Task: estimate the DFT-HSE06 result for HgNb₃ [Pm3̄n, No. 223].
Answer: density of states within about 0.2 eV of the Fermi level 1.243 states/eV per atom, elastic constant C11 247.0 GPa, elastic constant C12 140.9 GPa and elastic constant C44 -6.41 GPa